compound & space group & functional & states at the Fermi level [per eV per atom] \\
\hline
SrZn2Si2 & P4/nmm & DFT-r2SCAN & 0.20 \\
LaIrAl$_{11}$ & C2/m, No. 12 & DFT-r2SCAN & 0.37 \\
SrMg$_{3}$Al$_{8}$ & P3m1, No. 156 & DFT-r2SCAN & 0.41 \\
BaNiSn & P2$_{1}$/c, No. 14 & DFT-r2SCAN & 0.32 \\
CePtCd & P$\bar{6}$2m, No. 189 & DFT-r2SCAN & 1.06 \\
YHf$_{4}$N$_{6}$ & Cmcm, No. 63 & DFT-r2SCAN & 0.095 \\
Y$_{2}$Ru$_{2}$Sn & Immm, No. 71 & DFT-r2SCAN & 0.67 \\
ScIr$_{2}$Al & Fm$\bar{3}$m, No. 225 & DFT-r2SCAN & 0.055 \\
TiPd2Pt & Cmcm & DFT-r2SCAN & 0.30 \\
Lu$_{2}$Rh$_{2}$O$_{7}$ & Fd$\bar{3}$m, No. 227 & DFT-r2SCAN & 0.25 \\
Sc$_{5}$Hf$_{2}$Zr$_{5}$ & P$\bar{1}$, No. 2 & DFT-r2SCAN & 1.14 \\
MgCrN$_{2}$ & Pna2$_{1}$, No. 33 & DFT-r2SCAN & 0.11 \\